First-principles data

With rev-vdW-DF2//r2SCAN+rVV10, we obtain for O2 adsorption on GaN(10-10) bearing Ga–OH and N–H terminations, one per top atom (intact molecule, surface coverage 1.01 nm^-2) (remark: not checked against measurements) an adsorbate binding energy Eb (more negative = stronger binding) of -0.12 eV.